Task: estimate the r2SCAN result for an α-In2Se3-type monolayer of AlGaSe2Te (Se-Al-Te-Ga-Se from the bottom) (the polar form is the one with its fourfold metal below, in a form that is polar, but stacked as AbBaC, on its own relaxed lattice) (remark: not checked against measurements; the gap closes away from the polar form, so it's sensitive to the k-mesh; the polar form is unstable).
Answer: total energy minus that of the polar structure -19.84 meV per 5-atom cell